Q: What does mBEEF give for tetragonal silver hexafluorotantalate (P42/mcm)?
A: The formation energy is -2.92 eV per atom.